Calculated properties

We ran rSCAN on Mo2N (P-31m) (on the lattice of V2N) and found that its density of states N(E) averaged over approximately EF ± 0.2 eV is 0.547 states/eV per atom. When the zinc hafnium nitride ZnHfN2 (I-42d) (+0.8% equibiaxial strain in (001)) is calculated with DFT-PBEsol, the energy difference ΔE with respect to the unstrained lattice is 0.751 meV atom⁻¹ and the mean biaxial stress (tension positive) is 1.125 GPa.